Crystal  Symmetry  System  Functional  Remark  Lowest ω_opt(Γ) (< 0 if imaginary) [cm^-1]
Ga5P2AsSb2  Cm  -  SevenNet-0 (machine-learned potential)  -  48.35
RbTl2Bi  Fm-3m  on the lattice of KTl2Bi  SevenNet-0 (machine-learned potential)  -  48.89
Zr2PtNi  P4/mmm  -  EAM (force field)  doubtful: it relaxed to a cell whose proportions differ from the given one's by over 8%  100.2
Al7P4As3  R3m  -  GFN1-xTB (tight binding)  -  38.79
Mg2LaTaO6  C2/m  -  SevenNet-l3i5+D3(BJ) (machine-learned potential)  -  -111.8
Sc2CS  R3m  on the lattice of In2CS  PET-MAD-S 1.6 (machine-learned potential)  -  82.38
hexagonal tungsten disilicide  P6_222  -  optB88-vdW  -  142.4
ordered Mo0.5W0.5O3  P4/mmm  +1.5% biaxial strain in the (001) plane  PET-OMat-S (machine-learned potential)  -  -329.4
Ge2Si  C2/m  -  AM05  -  84.07
ordered Mg0.5Cd0.25Zn0.25Se  P4mm  -  PBE  -  -70.36
cubic perovskite potassium cadmium fluoride  -  -  BLYP  -  16.77
2H-silver  -  -1% biaxial strain in the (0001) plane  PET-OMat-S (machine-learned potential)  -  65.32